First-principles data

At the RPBE on r²SCAN geometries level, a Sc substitutional on Ti in titanium disilicide (space group Cmcm, No. 63) (remark: not checked against measurements) shows a heat of solution of scandium (references: bulk Sc and bulk Ti) of 0.19 eV.
At the r2SCAN meta-GGA level, an O atom (bonded to 3 In at 2.04 to 2.14 Å) in a-In–Ga–Zn–O with cation ratio In:Ga:Zn = 2:1:2 (melt-quench model no. 5, without defects) (remark: such values missed their lab check; a learned potential made the glass) shows a NQCC C_Q for ¹⁷O of 2.32 MHz and a η<sub>Q</sub> of 0.23.
At the r2SCAN meta-GGA level, an O atom (bonded to 3 In; to 4 In without the defect; 1.53 Å from the defect) at an O vacancy holding one H (charge -1; as H on metal; the missing O was bonded to 3 In and 1 Ga; nearest metals Ga at 1.9 Å, In at 2.4 Å, In at 2.6 Å, In at 2.7 Å and In at 3.1 Å) in amorphous ternary oxide containing indium and gallium in a mole ratio of 1 to 1 (remark: not checked against measurements; a learned potential made the glass; it may ionize in a larger cell; metals trap two of the electrons, and in HSE06 such forms are almost never as stable as charge +1; includes a lasting rearrangement of the glass; without the cell's charged background, about 0.2 eV higher per unit of positive charge; with the core hole its sign may differ) shows an initial-state oxygen 1s core-electron binding energy minus its mean value in the film without defects of -0.27 eV and an O 1s binding energy shift without final-state effects, relative to the same atom in the absence of the defect of -0.43 eV.
At the PBE0-D3(BJ)/SMD//B3LYP-D4 with no outer waters level, the aqueous equilibrium [SnCl2(H2O)] + Cl⁻ ⇌ [SnCl3]⁻ + H2O (remark: the same calculation in ωB97M-V/SMD missed its lab check; the method's mean absolute error on like measurements is 10.0 log units) shows a log₁₀ K<sub>bind</sub> (25 °C) of 9.7.
According to RPBE//r²SCAN+rVV10, the reaction NH3 → NH2* + H* (dissociative adsorption) on bare GaAs(110) (1.35 nm² cell) (remark: r2SCAN+rVV10 missed its lab check on barriers) has a transition-state energy relative to the adsorbed state of 2.01 eV, a TS energy vs. separated reactants of 1.30 eV and a reverse barrier of 0.48 eV.
At the LAK on r²SCAN geometries level, an In atom (neighbours O at 2.04, 2.11, 2.15, 2.19 and 2.55 Å; nearest metal In at 3.21 Å; 2.26 Å from the defect) at an O vacancy with one H 2.6 Å away (charge 0; as H on metal; the missing O was bonded to 3 In; the metals nearest to the vacant site are In at 2.0 Å, In at 2.1 Å, In at 2.3 Å, Zn at 3.3 Å and Zn at 3.3 Å) in amorphous ternary oxide containing indium and zinc in a mole ratio of 5 to 1 (remark: a learned potential made the glass; it may ionize in a larger cell; this form is never the stable one in HSE06) shows a s contribution to the local spin moment in the PAW sphere of 0.011 electrons, a p component of the local spin magnetization in the PAW sphere of 0.003 electrons and an on-site d spin population (PAW sphere) of 0.004 electrons.
According to r2SCAN meta-GGA, the W-F pair (W on Mo's site and F off-centre on a vacant Mo site) in Mo (space group Im-3m) (108-site supercell) (remark: this method missed its lab check on indium's pairs in Cu and Ag; may include binding to the vacancy beside F) has a binding energy of the lowest-energy configuration found (positive = attractive) of 0.008 eV.
According to HSE06 hybrid DFT, a complex of an Y substitutional on La and an Y substitutional on La in hexagonal lanthanum(III) oxide (space group P-3m1, No. 164) (charge +1, spin 1/2, about Cs symmetry, nucleus: La with 7 O at 2.36 to 2.69 Å, 2.64 Å from the atom with the most spin) (remark: the isotropic part lacks core polarization) has a principal ¹³⁹La hyperfine coupling of smallest magnitude of -13.5 MHz, an intermediate-magnitude principal value of the ¹³⁹La hyperfine tensor of -14.2 MHz and an eigenvalue of the ¹³⁹La hyperfine interaction tensor with the largest absolute value of -17.3 MHz.
At the ωB97M-V//ωB97X-D3(BJ) level, gaseous W(O)Et3 (name: triethyloxotungsten) (remark: not checked against measurements) shows an adiabatic ionization energy of 6.31 eV.
At the ωB97M-V/SMD//B3LYP-D4 level, the fourth transition state in the aqueous cleavage of the Si-N bond of Si(NH2)(OH)2-NH2 (a cluster model of silicon nitride) by two HF (3 further explicit waters, etchant at 1 mol/L, its parts already together, associative path; at this point: Si-N breaks) shows a Si-N WBO (bond to leaving group) of 0.09, an IAO charge on the central Si atom of 1.94 e and an IAO atomic charge on the departing N atom of -0.85 e.
According to DFT (PBEsol), the band of the O-H stretch of weakly hydrogen-bonded OH bonded to Si (the highest in wavenumber of 3 such; one mode per cell) at the reacting site after the step Hf-O-H* + HfCl4 → Hf-O-HfCl3* + HCl (earlier: HfCl4 binds at O-H and loses Cl as HCl, then H2O replaces the grafted group's Cl with OH, releasing HCl (three times)) on α-cristobalite SiO2(101) with 4.9 single silanols per nm² (1.6 nm² cell) (remark: not checked against measurements; the product may have lower forms) has an infrared intensity per cell for polarization perpendicular to the surface of 6.2 km/mol.
At the rev-vdW-DF2 level, the reaction Si2H6* → 2 SiH3* on Si-terminated PtSi(011) (axes b < a < c) precovered with 4.4 PF3 per nm² (cell cross-section 1.58 nm^2) (remark: not checked against measurements; the layer rearranges into a lower form than its reference; an adsorbed state may be short-lived; the search may have missed a lower arrangement of the layer) shows a ΔE of reaction with adsorbates at infinite separation of -1.52 eV.
According to DFT (PBEsol), the band of the Mo-Cl stretch of Cl bonded to Co and Mo (mixed with the symmetric Co-O stretch of O bonded to two Co and Mo; 2 modes per cell) at the reacting site after the step MoO2Cl2 → MoOCl2* + O* on clean Co(0001) (supercell cross-section 0.8 nm²) (remark: the product may have lower forms) has a bond length averaged over the stretching bonds of 2.335 angstrom.
At the HISS level, Fe at an interstitial site in α-aluminium oxide (space group R-3c, No. 167) (N↑ − N↓ equivalent to 2 μB at q = +2 and 3 μB at q = +1, higher-lying local minimum at q = +2) (remark: a lower electronic state was found; such values missed their lab check) shows a ΔE<sub>rel</sub> at q = +2, initial geometry q = +1 of 1.55 eV, a Huang–Rhys factor for lattice relaxation after the charge-state change +1 → +2, evaluated in charge state +2 of 19, an effective phonon energy ħΩ in charge state +2, along the +2/+1 configuration coordinate of 77 meV, a ΔE<sub>rel</sub> at q = +1, initial geometry q = +2 of 1.61 eV, a Huang–Rhys factor for lattice relaxation after the charge-state change +2 → +1, evaluated in charge state +1 of 19 and an effective phonon energy ħΩ in charge state +1, along the +2/+1 configuration coordinate of 77 meV.
At the HSE06 hybrid DFT level, Fe on Ga's site next to In on Ga's site in wurtzite GaN (space group P63mc) (charge 0, spin 5/2, about Cs symmetry, nucleus: Fe with 4 N at 1.95 to 1.98 Å, part of the defect and with the most spin) (remark: transition-metal guests' couplings missed their lab check; the orbital term is left out, and may be large) shows a ⁵⁷Fe isotropic HFC constant of -15.4 MHz and an anisotropic ⁵⁷Fe hyperfine coupling constant b (A∥ = a + 2b) of -0.09 MHz.
At the r²SCAN+rVV10 level, a C atom (bonded to O and 2 C, and to O of the surface) of intact adsorbed hexafluoroacetylacetone (enol) on bare monoclinic HfO2(001) (coverage 0.95 per nm²) (remark: the surface is metastable, as it has a lower form; at best metastable, as a reacted form is lower; a bond of the surface opens) shows a carbon–oxygen bond length of 1.47 angstrom, a lower end of the C–C bond-length range of 1.50 angstrom, a length of the longest carbon–carbon bond of 1.54 angstrom, an adsorbate–surface C–O bond length of 1.35 angstrom and a Δz above the uppermost heavy atom of the adsorbate-free surface of 1.2 angstrom.